| compound | case | functional | remark | result |
|---|---|---|---|---|
| coordination of the H₂PO₄⁻ anion to [Co(H₂PO₄)(H₂O)₅]⁺ in water to yield neutral [Co(H₂PO₄)₂(H₂O)₄] and release one H₂O | ligand, in any protonation state: phosphate | ωB97M-V/SMD//B3LYP-D4 with 12 explicit outer waters | this method missed its lab check; the method's mean absolute error on like measurements is 1.8 log units | common logarithm of the equilibrium binding constant at 25 °C 1.5; standard reaction free energy ΔG° at 25 °C -8.4 kJ/mol |
| complex formation equilibrium [Ga(H₂O)₆]³⁺ + C₄H₅NO₄²⁻ ⇄ [Ga(C₄H₅NO₄)(H₂O)₃]⁺ + 3 H₂O in aqueous medium | ligand, in any protonation state: iminodiacetate | r2SCAN-D4/SMD//B3LYP-D4 with no outer waters | the same calculation in ωB97M-V/SMD missed its lab check; the method's mean absolute error on like measurements is 8.8 log units | common logarithm of the equilibrium binding constant at 25 °C 33.8 |
| solution equilibrium [Ru(H₂O)₆]^3+ + C₂H₄NO₂^- <=> [Ru(C₂H₄NO₂)(H₂O)₄]^2+ + 2 H₂O with water as the solvent | ligand, in any protonation state: acetohydroxamate | ωB97M-V/C-PCM//B3LYP-D4 with no outer waters | the same calculation in ωB97M-V/SMD missed its lab check | common logarithm of the equilibrium binding constant at 25 °C 46.2 |
| substitution of H₂O in [Mn(H₂O)₆]²⁺ by Cl⁻ to give [MnCl(H₂O)₅]⁺ in water | - | r2SCAN-D4/SMD//B3LYP-D4 with 12 explicit outer waters | the same calculation in ωB97M-V/SMD missed its lab check; the method's mean absolute error on like measurements is 1.9 log units | common logarithm of the equilibrium binding constant at 25 °C -0.3 |
| the aqueous equilibrium [Fe(NH3)5(H2O)]²⁺ + NH3 ⇌ [Fe(NH3)6]²⁺ + H2O | - | ωB97M-V/C-PCM//B3LYP-D4 with no outer waters | the same calculation in ωB97M-V/SMD missed its lab check | common logarithm of the equilibrium binding constant at 25 °C 0.8 |
| reaction of [Cd(H₂O)₇]²⁺ with C₂H₂N₃⁻ in water to give [Cd(C₂H₂N₃)(H₂O)₅]⁺ and 2 H₂O | ligand, in any protonation state: 1,2,4-triazole | ωB97M-V/SMD//B3LYP-D4 with 12 explicit outer waters | this method missed its lab check; the method's mean absolute error on like measurements is 1.8 log units | common logarithm of the equilibrium binding constant at 25 °C 5.8; standard reaction free energy ΔG° at 25 °C -33.2 kJ/mol |
| [Ni(H₂O)₆]^2+ + CH₄N₂O <=> [Ni(CH₄N₂O)(H₂O)₅]^2+ + H₂O (aqueous) | ligand, in any protonation state: urea | ωB97M-V/C-PCM//B3LYP-D4 with no outer waters | the same calculation in ωB97M-V/SMD missed its lab check | common logarithm of the equilibrium binding constant at 25 °C 2.9 |
| the aqueous equilibrium [HfF6]²⁻ + F⁻ ⇌ [HfF7]³⁻ | - | ωB97M-V/SMD//B3LYP-D4 with 12 explicit outer waters | this method missed its lab check; the method's mean absolute error on like measurements is 1.8 log units | common logarithm of the equilibrium binding constant at 25 °C -2.8; standard reaction free energy ΔG° at 25 °C 15.8 kJ/mol |
| formation of [In(C₂H₇NO)₂(H₂O)₂]³⁺ from [In(C₂H₇NO)(H₂O)₄]³⁺ and C₂H₇NO in aqueous solution with release of 2 H₂O | ligand, in any protonation state: ethanolamine | ωB97M-V/C-PCM//B3LYP-D4 with no outer waters | the same calculation in ωB97M-V/SMD missed its lab check | common logarithm of the equilibrium binding constant at 25 °C 11.1 |
| [Co(H₂O)₆]^2+ + CH₄N₂S <=> [Co(CH₄N₂S)(H₂O)₅]^2+ + H₂O (aqueous) | ligand, in any protonation state: thiourea | ωB97M-V/SMD//B3LYP-D4 with no outer waters | this method missed its lab check; the method's mean absolute error on like measurements is 8.1 log units | common logarithm of the equilibrium binding constant at 25 °C 0.0; standard reaction free energy ΔG° at 25 °C -0.2 kJ/mol |
| the aqueous equilibrium [Cu(H2O)6]²⁺ + C4H5NO4²⁻ ⇌ [Cu(C4H5NO4)(H2O)3] + 3 H2O | ligand, in any protonation state: iminodiacetate | PBE0-D3(BJ)/SMD//B3LYP-D4 with 12 explicit outer waters | the same calculation in ωB97M-V/SMD missed its lab check; the method's mean absolute error on like measurements is 2.2 log units; a structure keeps a stray imaginary mode | common logarithm of the equilibrium binding constant at 25 °C 18.0 |
| reaction of [Cu(H₂O)₆]²⁺ with C₃H₅O₃⁻ in water to give [Cu(C₃H₅O₃)(H₂O)₄]⁺ and 2 H₂O | ligand, in any protonation state: L-lactate | LC-ωPBE-D3(BJ)/SMD//B3LYP-D4 with no outer waters | the same calculation in ωB97M-V/SMD missed its lab check; the method's mean absolute error on like measurements is 8.8 log units | common logarithm of the equilibrium binding constant at 25 °C 9.6 |
| the aqueous equilibrium [Fe(CN)(H2O)5]⁺ + CN⁻ ⇌ [Fe(CN)2(H2O)4] + H2O | ligand, in any protonation state: cyanide | ωB97M-V/C-PCM//B3LYP-D4 with no outer waters | the same calculation in ωB97M-V/SMD missed its lab check | common logarithm of the equilibrium binding constant at 25 °C 6.8 |
| the aqueous equilibrium [Sn(H2O)5]²⁺ + C3H4N2 ⇌ [Sn(C3H4N2)(H2O)3]²⁺ + 2 H2O | ligand, in any protonation state: pyrazole | ωB97M-V/C-PCM//B3LYP-D4 with no outer waters | the same calculation in ωB97M-V/SMD missed its lab check | common logarithm of the equilibrium binding constant at 25 °C 1.8 |
| reaction of [Zn(H₂O)₆]²⁺ with C₂H₃O₃⁻ in water to give [Zn(C₂H₃O₃)(H₂O)₄]⁺ and 2 H₂O | ligand, in any protonation state: glycolate | ωB97M-V/SMD//B3LYP-D4 with no outer waters | this method missed its lab check; the method's mean absolute error on like measurements is 8.1 log units | common logarithm of the equilibrium binding constant at 25 °C 5.6; standard reaction free energy ΔG° at 25 °C -32.2 kJ/mol |
| the aqueous equilibrium [Ru(NH3)(H2O)5]²⁺ + NH3 ⇌ [Ru(NH3)2(H2O)4]²⁺ + H2O | - | ωB97M-V/SMD//B3LYP-D4 with no outer waters | this method missed its lab check; the method's mean absolute error on like measurements is 8.1 log units | common logarithm of the equilibrium binding constant at 25 °C 8.6; standard reaction free energy ΔG° at 25 °C -49.0 kJ/mol |